r²SCAN predicts that YHfN2 (R-3m) has a r2SCAN electron-phonon resistivity at 300 K in the lowest-resistivity direction of 11.40 micro-ohm cm, a r2SCAN electrical resistivity anisotropy ratio (max/min) of 1.13, a phonon-limited resistivity at 77 K from the Ziman formula (r2SCAN) of 0.94 micro-ohm cm, a r2SCAN relative temperature coefficient of the electron-phonon resistivity, d(ln ρ)/dT, at 300 K of 0.461 % per K, a r2SCAN Drude scattering time τ at 300 K of 9.6 fs and a plasma energy ħω_p (r2SCAN) of 6.41 eV.